{"formula": "clean Rh(111)", "case": "Br atom (bonded to Ti, and to 2 Rh of the surface; one of 2 alike) of intact adsorbed TiBr4, coverage 1.01 per nm²", "xc": "r²SCAN ΔSCF on r²SCAN+rVV10 geometries", "remark": "not checked against measurements; partly dissociated, with a bond stretched by over 18%", "core-level Br 3d5/2 binding-energy shift (relative to Br bonded to Ti in gaseous TiBr4, after adding the adsorbate-free surface's work function) [eV]": -1.86, "initial-state part of the Br 3d5/2 shift (relative to Br bonded to Ti in gaseous TiBr4, after adding the adsorbate-free surface's work function) [eV]": 0.71, "final-state (screening) part of the Br 3d5/2 shift (relative to Br bonded to Ti in gaseous TiBr4, after adding the adsorbate-free surface's work function) [eV]": -2.57}
{"formula": "gaseous tantalum pentabromide (TaBr5)", "case": "Br atom (bonded to Ta; Br-Ta 2.42 Å; one of 3 alike), isolated molecule", "xc": "all-electron r²SCAN ΔSCF on r²SCAN+rVV10 geometries", "remark": "its lab check passed, but lacked some of these elements", "core-level Br 3d5/2 binding-energy shift (relative to Br bonded to H in gaseous HBr) [eV]": -1.13}
{"formula": "bare (100) face of TiN", "case": "Br atom (bonded to Ti of the surface) of adsorbed atomic Br, coverage 0.86 per nm²", "xc": "RPBE ΔSCF on r²SCAN+rVV10 geometries", "remark": "not checked against measurements", "core-level Br 3d5/2 binding-energy shift (relative to Br bonded to H in gaseous HBr, after adding the adsorbate-free surface's work function) [eV]": -6.20}
{"formula": "p(2×2)-O/Ir(111) (0.25 ML, fcc hollow)", "case": "Br atom (in Br2Si; bonded to Si, and to Ir of the surface) of reacted SiBr4 (split into Br2Si (on Ir and O) and 2 × Br (on Ir)), coverage 0.98 per nm²", "xc": "PBEsol ΔSCF on r²SCAN+rVV10 geometries", "remark": "not checked against measurements; other products may be lower", "core-level Br 3d5/2 binding-energy shift (relative to Br bonded to Si in gaseous SiBr4, after adding the adsorbate-free surface's work function) [eV]": -1.80}
{"formula": "bare a-HfO₂ surface", "case": "Br atom (bonded to Hf of the surface) of reacted HBr (split into Br (on Hf) and H (on O)), coverage 0.84 per nm²", "xc": "PBEsol ΔSCF on r²SCAN+rVV10 geometries", "remark": "not checked against measurements; one small patch, and a learned potential made the glass; other products may be lower", "core-level Br 3d5/2 binding-energy shift (relative to Br bonded to H in gaseous HBr) [eV]": -3.43}
{"formula": "Si(100)-2×1 surface saturated with H–Si–Si–OH dimers, all oriented the same way within a row", "case": "Br atom (bonded to Si of the surface; one of 2 alike) of reacted Br2 (split into 2 × Br (on Si)), coverage 0.85 per nm²", "xc": "r²SCAN ΔSCF on r²SCAN+rVV10 geometries", "remark": "not checked against measurements; the surface is metastable, as it has a lower form; other products may be lower", "core-level Br 3d5/2 binding-energy shift (relative to Br bonded to Br in gaseous Br2) [eV]": -3.49, "initial-state part of the Br 3d5/2 shift (relative to Br bonded to Br in gaseous Br2) [eV]": -1.30, "final-state (screening) part of the Br 3d5/2 shift (relative to Br bonded to Br in gaseous Br2) [eV]": -2.19}
{"formula": "ZrO₂(1̄11) (monoclinic, hydroxylated, bridging OH at 4.5 nm⁻²)", "case": "Br atom (bonded to H, and to Zr of the surface) of intact adsorbed HBr, coverage 0.75 per nm²", "xc": "r²SCAN ΔSCF on r²SCAN+rVV10 geometries", "remark": "not checked against measurements; at best metastable, as a reacted form is lower", "core-level Br 3d5/2 binding-energy shift (relative to Br bonded to H in gaseous HBr) [eV]": -0.97, "initial-state part of the Br 3d5/2 shift (relative to Br bonded to H in gaseous HBr) [eV]": 0.62, "final-state (screening) part of the Br 3d5/2 shift (relative to Br bonded to H in gaseous HBr) [eV]": -1.59}